DFT results

wurtzite GaN, complex formed by a scandium-for-gallium substitution and a fluorine-for-nitrogen substitution, in its lowest form at each charge | HSE06 (remark: it may have changed its form; not checked against measurements) | (+2/0) charge transition level above the VBM at +2% biaxial strain in the (001) plane: 2.538 eV
ordered Hf₀.₅Zr₀.₅O₂ [Pc, No. 7], complex formed by a tungsten-for-hafnium substitution and an aluminum-for-zirconium substitution, an ordered alloy, in its lowest form at each charge | HSE06 (remark: the supercell may bias an open shell's anisotropy; its two charges lie on unlike sites or axes; it may have changed its form; a charge isn't stable at this strain; not checked against measurements) | (0/-1) charge transition level above the VBM at +2% biaxial strain in the (001) plane: 3.643 eV
N₂OSi₂ [Cmc2₁, No. 36], complex formed by a hydrogen interstitial defect and a nitrogen-on-oxygen antisite defect, in its lowest form at each charge | HSE06 (remark: the supercell may bias an open shell's anisotropy; a charge isn't stable at this strain; not checked against measurements) | (+1/0) charge transition level above the VBM at +2% biaxial strain in the (001) plane: -0.045 eV | ε(+1/0) − E_VBM under [100] uniaxial stress at +1% strain: -0.034 eV